Calculated properties

Mg19SbC2ON7S2 in P63/mmc
functional: r²SCAN
bulk elastic modulus: 96 GPa

Mn3IrC in Pm-3m
functional: r²SCAN
bulk elastic modulus: 165 GPa

SbTe2IO12 in P-1
functional: r2SCAN+rVV10
bulk elastic modulus: 115 GPa

Ca3PaHf3TaO14 in R-3m
functional: r²SCAN
bulk elastic modulus: 163 GPa

Zn3CrN4 in I-42m
functional: r²SCAN
bulk elastic modulus: 170 GPa

YMgCu4 in P6_3mc
functional: r²SCAN
bulk elastic modulus: 102 GPa

MgCd2As2 in P-3m1
functional: r2SCAN+rVV10
bulk elastic modulus: 62 GPa

HfOSe in P2_13
functional: r2SCAN+rVV10
bulk elastic modulus: 145 GPa

Th2Se3 in Pnma
functional: r²SCAN
bulk elastic modulus: 80 GPa

Y2Mg2RuIr4Zn3 in Pm
functional: r²SCAN
bulk elastic modulus: 151 GPa

Sr3As4O12Br2 in R-3
functional: r2SCAN+rVV10
bulk elastic modulus: 67 GPa

Mn2FeRuO6 in R3
functional: r2SCAN+U
bulk elastic modulus: 162 GPa